Task: estimate the PET-OMat-S (machine-learned potential) result for the (100) surface of In3NSb2 (space group I-4m2) (4.2 Å film).
Answer: surface energy σ 0.23 J/m²